With DD-r2SCAN, we obtain for the N_{O} defect in tetragonal rutile SnO2 (spin-polarized, total moment 1 μB at charge state +4 and 2 μB at charge state +3, not the lowest-energy structure but a metastable one at charge state +3) (remark: it has rearranged away from the named sites; the same atoms are lower as another defect; one charge is never the lowest (negative U); from an extrapolated curve; such values missed their lab check) an E_rel (q = +3, from the q = +4 geometry) of 0.78 eV and a S (q = +3, from the q = +4 geometry) of 26. With r²SCAN, we obtain for interstitial C next to interstitial C in 4H-SiC (P63mc) (net spin 1 μB at charge +1 and 0 μB at charge 0) (remark: such values missed their lab check) an E_rel (q = +1, from the q = 0 geometry) of 0.38 eV, a S (q = +1, from the q = 0 geometry) of 5.0, an accepting-mode phonon energy ħΩ for charge state +1, along the +1/0 configuration coordinate of 70 meV, an E_rel (q = 0, from the q = +1 geometry) of 0.44 eV, a S (q = 0, from the q = +1 geometry) of 5.3 and an accepting-mode phonon energy ħΩ for charge state 0, along the +1/0 configuration coordinate of 78 meV. Calculations on the (B_{Ga}–Vac_{As}) defect complex in zinc-blende GaAs (No. 216) (spin-polarized, total moment 0 μB at charge state +1 and 1 μB at charge state 0, not the lowest-energy structure but a metastable one at charge state 0) with r²SCAN (remark: such values missed their lab check) yield an E_rel (q = +1, from the q = 0 geometry) of 0.17 eV, a S (q = +1, from the q = 0 geometry) of 6.9, an accepting-mode phonon energy ħΩ for charge state +1, along the +1/0 configuration coordinate of 24 meV, an E_rel (q = 0, from the q = +1 geometry) of 0.13 eV, a S (q = 0, from the q = +1 geometry) of 5.7 and an accepting-mode phonon energy ħΩ for charge state 0, along the +1/0 configuration coordinate of 21 meV. Calculations on the Re_{Ga} defect in beta-Ga2O3 (No. 12) (at the Ga site with 6 O neighbors (average distance 2.00 Å), spin moment 2 μB in the +2 charge state and 3 μB in the +1 charge state) with r²SCAN (remark: such values missed their lab check) yield an E_rel (q = +2, from the q = +1 geometry) of 0.87 eV, a S (q = +2, from the q = +1 geometry) of 16, an accepting-mode phonon energy ħΩ for charge state +2, along the +2/+1 configuration coordinate of 46 meV, an E_rel (q = +1, from the q = +2 geometry) of 0.93 eV, a S (q = +1, from the q = +2 geometry) of 17 and an accepting-mode phonon energy ħΩ for charge state +1, along the +2/+1 configuration coordinate of 47 meV.